Computed values

## monoclinic In3PaBr7 (space group Cm)
r2SCAN+rVV10 results
electrons per atom (filled shells, In 5s): 1.9
band centre from the valence band top (filled shells, In 5s): -3.28 eV
electrons per atom (filled shells, In 5p): 0.9
electrons per atom (filled shells, Pa 6d): 2.2
electrons per atom (filled shells, Pa 5f): 1.8
band centre from the valence band top (filled shells, Pa 5f): -1.18 eV

## orthorhombic LaAuIn (space group Pnma)
r2SCAN results
electrons per atom (filled shells, In 5s): 1.2
band centre from the Fermi level (filled shells, In 5s): -5.60 eV
electrons per atom (filled shells, In 5p): 2.3
band centre from the Fermi level (filled shells, In 5p): -2.07 eV